Calculated properties

compound & symmetry & measured & method & result \\
\hline
CsLiMoBr6 & C2 & - & r2SCAN+U+rVV10 shifted to the HSE06 gap & refractive index in the long-wavelength limit 1.97; ion-clamped dielectric constant 3.90; n(589 nm) 2.02; Δn(λ → ∞) 0.140; refractive-index anisotropy at 589 nm 0.296; optical absorption edge at 1 μm⁻¹ (direct transitions only) 1.42 eV \\
SrCO₃ & C2/m, No. 12 & SrCO3 (Pnma): refractive index 1.61 (at 589 nm); SrCO3 (strontianite, Pnma): size of the birefringence 0.148 (at 589 nm) & r2SCAN shifted to the HSE06 gap & refractive index in the long-wavelength limit 1.62; ion-clamped dielectric constant 2.62; n(589 nm) 1.63; Δn(λ → ∞) 0.173; refractive-index anisotropy at 589 nm 0.181; ν_d 67 \\
AlFeH₃ & Cmcm, No. 63 & - & r2SCAN+rVV10 shifted to the HSE06 gap & refractive index in the long-wavelength limit 3.03; ion-clamped dielectric constant 9.16; n(589 nm) 3.10; Δn(λ → ∞) 0.702; refractive-index anisotropy at 589 nm 0.356; optical absorption edge at 1 μm⁻¹ (direct transitions only) 1.20 eV \\
K2AgF5 & C2/c & - & r2SCAN shifted to the HSE06 gap & refractive index in the long-wavelength limit 1.86; ion-clamped dielectric constant 3.47; n(589 nm) 2.20; Δn(λ → ∞) 0.691; refractive-index anisotropy at 589 nm 1.340; optical absorption edge at 1 μm⁻¹ (direct transitions only) 2.33 eV \\
RbCOF₃ & P2₁/c, No. 14 & - & r2SCAN shifted to the HSE06 gap & refractive index in the long-wavelength limit 1.42; ion-clamped dielectric constant 2.01; n(589 nm) 1.42; Δn(λ → ∞) 0.028; refractive-index anisotropy at 589 nm 0.029; ν_d 110 \\
Ca₂Cs₂Si₃O₉ & Pc, No. 7 & - & r2SCAN shifted to the HSE06 gap & refractive index in the long-wavelength limit 1.62; ion-clamped dielectric constant 2.62; n(589 nm) 1.63; Δn(λ → ∞) 0.007; refractive-index anisotropy at 589 nm 0.007; ν_d 62 \\
C₁₅H₁₄N₂ & Fdd2, No. 43 & - & r2SCAN+rVV10 shifted to the HSE06 gap & refractive index in the long-wavelength limit 1.93; ion-clamped dielectric constant 3.72; n(589 nm) 2.09; Δn(λ → ∞) 0.689; refractive-index anisotropy at 589 nm 1.002; optical absorption edge at 1 μm⁻¹ (direct transitions only) 3.00 eV \\
LiVHP₂O₈ & P2₁, No. 4 & - & r2SCAN+U shifted to the HSE06 gap & refractive index in the long-wavelength limit 1.85; ion-clamped dielectric constant 3.41; n(589 nm) 1.91; Δn(λ → ∞) 0.173; refractive-index anisotropy at 589 nm 0.213; optical absorption edge at 1 μm⁻¹ (direct transitions only) 2.98 eV \\